## VTaO5 in P2_1/m, no. 11, (010) slab, slab thickness = 5.6 Å
DFT-HSE06 results
VBM depth below vacuum: 7.97 eV